Simulation summary

[r2SCAN] tetragonal MgF2 [P4_2/mnm, tetragonal], rutile-type structure, in tension along [001], other stresses relaxed: bond distance r_Mg–F (bond with the largest elongation, ε_tensile = 0%) = 1.988 angstrom, bond distance r_Mg–F (bond with the largest elongation, ε_tensile = 1%) = 1.996 angstrom, bond distance r_Mg–F (bond with the largest elongation, ε_tensile = 2.5%) = 2.008 angstrom, bond distance r_Mg–F (bond with the largest elongation, ε_tensile = 5%) = 2.030 angstrom, bond distance r_Mg–F (bond with the largest elongation, ε_tensile = 7.5%) = 2.053 angstrom, bond distance r_Mg–F (bond with the largest elongation, ε_tensile = 10%) = 2.077 angstrom